Computed values

compound & symmetry & case & experimental value & method & calculated E$_{g}$ [eV] \\
\hline
monoclinic VPtTe$_{4}$ & P2/m & at 6 GPa & - & rev-vdW-DF2 & 0.00 \\
zinc-blende Si$_{0.5}$Ge$_{0.5}$ & - & - & Si0.5Ge0.5 (alloy, amorphous): optical gap = 1.43 eV (film, hydrogenated a-Si,Ge:H, about 50 at.% Ge, magnetron sputtered, Tauc plot) & HSE06@PBE & 1.09 \\
Zn2GeSiN4 & P21 & +2.25% shear strain between [001] and [010] & - & GLLB-SC & 4.21 \\
MgSn2O3 & P21/m & +2.4% uniaxial strain along [010] & - & HSE06@PBE & 2.03 \\
cubic Rb$_{2}$KAsF$_{6}$ & Fm$\bar{3}$m & +1.5% shear strain between [001] and [110] & - & DFT-r2SCAN & 4.97 \\
Pb4As2S5Te2 & R-3m & on the lattice of Pb4Sb2S5Te2 & - & DFT-HSE06 & 0.68 \\
tetragonal TaAl$_{3}$ & P4/mmm & - & TaAl3 (I4/mmm): band gap = 0 eV (metallic, no gap) & DFT-PBE & 0.00 \\
trigonal ordered W$_{0.5}$Mo$_{0.5}$Se$_{0.5}$Te$_{1.5}$ & P3m1 & -0.8% biaxial strain in the (0001) plane & - & DFT-HSE06 & 1.07 \\